Within DFT (PBEsol), Pt$_{3}$In$_{5}$Al [#156] is found to have a mean density of states in a window of roughly ±0.4 eV centred on E$_{F}$ of 0.393 states/eV per atom.
Within SevenNet-0 (machine-learned potential), PrScAgZn [P4mm] is found to have a second-order elastic constant C$_{44}$ of 17.85 GPa, a Hill-averaged Poisson ratio of 0.372, a v$_{L}$ (polycrystal) of 3.484 km s⁻¹, a v$_{t}$ (polycrystal) of 1.573 km s⁻¹ and a Debye temperature Θ$_{D}$ from the average sound velocity of 186.5 K.
Within DFT (PBE), a (0001)-oriented C40 tantalum disilicide surface [#181] (8.7 Å thick film) is found to have a workfunction of 4.34 eV. Experimentally, TaSi2 (P6222) has a work function of 4.71 eV (298 K).
Within DFT (r2SCAN), Zn$_{2}$Sn$_{2}$AsP$_{3}$ [#5] is found to have an electron effective mass of 0.08 m0.